The reaction SiH2Cl2(g) → SiH2Cl* + Cl* (dissociative adsorption) at the two atoms of the upper terrace's last dimer (bare Si and bare Si) on otherwise H-covered Si(001)-2×1 with rebonded SB steps (4.73 nm² cell) was studied in HSE06-D3(BJ)//r²SCAN+rVV10 (remark: r2SCAN+rVV10 missed its lab check on barriers), where its energy barrier measured from the adsorbed state equals 0.08 eV, its ΔETS with reactants at infinite separation as reference equals -0.36 eV, its backward reaction barrier equals 2.09 eV and its overall energy barrier (largest rise from any state to a later one) equals 0.08 eV. Within r²SCAN+rVV10, H2O adsorbed on the chlorine-terminated Si0.5Ge0.5(100) surface with a (2×1) dimer reconstruction and a single Cl on each dimer atom (adsorbed as the whole molecule, 0.82 per square nanometre) (remark: one random arrangement of the alloy) is found to have an adsorbate charge state from Bader charge analysis (net charge, electron gain negative) of -0.02 e and an E_vac(after adsorption) − E_vac(before adsorption) of -0.21 eV. Within B2GP-PLYP-D3(BJ)//ωB97X-D3(BJ), gaseous IrHF3⁺ (singlet, cation of: trifluorohydridoiridium) is found to have a triplet energy relative to the singlet (without ZPE) of 0.50 eV. The reaction Al* + F* + CH4(g) → Al(CH3)* + HF(g) at a top Al atom (originally bonded to 3 O and 3 F) on fluorinated α-Al2O3(0001), with 15.3 F per nm² (1.37 nm² cell) was studied in rev-vdW-DF2//r²SCAN+rVV10 (remark: not checked against measurements), where its reaction energy of the ligand's uptake equals 2.86 eV. P_In in wurtzite indium mononitride (charge state +2) was studied in r2SCAN, where its P off-site displacement Δr equals 0.01 angstrom. The reaction Hf(NMe2)4 → HfC8H24N4(H)* (in which the surface's O-H bond parts, with what it took from the surface in brackets; Hf(NMe2)4 = tetrakis(dimethylamido)hafnium) at a full inhibitor layer of bis(dimethylamino)dimethylsilane (bound by SiMe2(NMe2)2 + H* → SiC4H12N* + C2H7N; 1.7 per nm²) on a-HfO2 (6.7 OH/nm²) (cell footprint 1.19 nm²) was studied in optB88-vdW//r²SCAN+rVV10 (remark: not checked against measurements; one patch of a glass that a learned potential made), where its ΔE‡ relative to the separated reactants equals -0.52 eV, its reaction barrier from the adsorbed state equals 0.64 eV and its transition-state energy difference between the inhibited and uninhibited surfaces (inhibited − uninhibited, each at its best site) equals 1.76 eV. Within HSE06 on r²SCAN geometries, an In atom (bonded to 5 O; 3.39 Å from the defect) at an O vacancy holding two H (charge +2; as one H on metal and a hydroxyl; the missing O was bonded to 2 Ga and 2 Zn; nearest metals Ga at 1.8 Å, Ga at 1.9 Å, Zn at 2.6 Å, Zn at 3.4 Å and Zn at 3.6 Å) in a-InGaZnO4 at a low density of 5.24 g/cm³ (remark: such values missed their lab check, which had only other elements; a learned potential made the glass; includes a lasting rearrangement of the glass) is found to have a ¹¹⁵In nuclear quadrupole coupling constant (C_Q) of -263 MHz. An O atom (bonded to 2 Ga and 1 Zn; 3.67 Å from the defect) at interstitial H (charge +1; as a hydroxyl; nearest metals Ga at 2.5 Å, Ga at 2.5 Å, In at 2.6 Å, Ga at 2.9 Å and Ga at 3.3 Å) in a-InGaZnO (In:Ga:Zn = 1:2:1) was studied in HSE06 on r²SCAN geometries (remark: such values missed their lab check; a learned potential made the glass), where its ¹⁷O quadrupole coupling C_Q (eQV_zz/h) equals 5.14 MHz. The reaction Ru(C6H6)(chd) → Ru(C6H6)* + chd (Ru(C6H6)(chd) = (benzene)(1,3-cyclohexadiene)ruthenium) at a full inhibitor layer of (dimethylamino)trimethylsilane (bound by SiMe3(NMe2) + H* → SiC3H9* + C2H7N; 2.8 per nm²), less one molecule per cell, on a-SiO2 (4.1 OH/nm²) (cell footprint 1.45 nm²) was studied in HSE06-D3(BJ)//r²SCAN+rVV10 (remark: not checked against measurements; one patch of a glass that a learned potential made; the slab has a lower form), where its ΔE_rxn (separated reactants → separated products) equals 3.05 eV. Within ωB97M-V/SMD//B3LYP-D4 with 12 explicit outer waters, the aqueous complexation reaction [Au(H2O)4]³⁺ + NO3⁻ = [Au(NO3)(H2O)3]²⁺ + H2O (ligand, in any protonation state: nitrate) (remark: this method missed its lab check; the method's mean absolute error on like measurements is 1.8 log units) is found to have a log10 K_assoc at T = 25 °C of 0.6 and a standard Gibbs free energy of reaction at 25 °C of -3.7 kJ/mol. A surface Co atom (bonded to 9 Co, and to O and C of the adsorbate; level with the adsorbate-free surface's top heavy atom; one of 2 alike) beside reacted Mo(CO)6 (split into C5MoO5 (on Co) and CO (on Co)) on uncovered (0001) face of cobalt (adsorbed at an areal density of 1.19/nm²) was studied in PBEsol ΔSCF on r²SCAN+rVV10 geometries (remark: its lab check passed, but had no case like this; other products may be lower; about the mean of a spin-split line), where its Co 2p3/2 CLS relative to the substrate component equals -0.16 eV. Within PBEsol + dilute-defect thermodynamics, Hf vacancy in HfSi (Pnma) (remark: not checked against measurements) is found to have a low-temperature effective formation energy at exact stoichiometry of 2.29 eV. O-deficient, Al-doped monoclinic ZrO2 (P21/c), 6.25% of cation sites holding Al and 1.56% of O sites empty for charge neutrality (Zr30Al2O63 SQS supercell, one configuration, matched to the polar phase's (001) plane at -2% biaxial strain, own lowest-energy orientation) was studied in LDA (remark: not checked against measurements), where its mean static relative permittivity at constant strain equals 19.2, its zero-frequency out-of-plane permittivity, strain-clamped, with the long axis along the film normal and an in-plane twofold axis equals 16.5, its direction-averaged optical permittivity equals 5.21, its lowest eigenvalue of the clamped static dielectric tensor equals 15.8, its ε2^S (static, ε1^S ≤ ε2^S ≤ ε3^S, principal values) equals 19.9 and its highest principal component of the static clamped-strain permittivity equals 21.9. An O atom (bonded to 2 In, 1 Ga and 1 Zn at 1.87 to 2.40 Å) in amorphous In-Ga-Zn oxide (In:Ga:Zn = 1:3:2) (defect-free, quenched sample 3) was studied in HSE06 on r²SCAN geometries (remark: such values missed their lab check; a learned potential made the glass), where its ¹⁷O quadrupole coupling C_Q (eQV_zz/h) equals -2.39 MHz. the gas-phase dissociative electron attachment e⁻ + P(O)H2 → P(O)H + H⁻ was studied in B2GP-PLYP-D3(BJ)//ωB97X-D3(BJ) (remark: not checked against measurements), where its thermochemical reaction threshold ΔE(0 K) equals 1.53 eV. the gas-phase ion-pair formation e⁻ + Hf(NMe2)2(NEtMe) → Hf(NMe2)2⁻ + NEtMe⁺ (rearranged) + e⁻ was studied in ωB97M-V//ωB97X-D3(BJ) (remark: not checked against measurements), where its thermochemical reaction threshold ΔE(0 K) equals 8.89 eV.